GaAl3P2As2 (Pm), uniaxial strain ∥ [001]: +2.4%
functional: GGA-PBEsol
lowest Γ-point phonon frequency excluding acoustic modes (imaginary reported as negative): 71.02 cm⁻¹

InGaTe2 (R3m)
functional: PBE+D3(BJ)
lowest Γ-point phonon frequency excluding acoustic modes (imaginary reported as negative): 38.64 cm⁻¹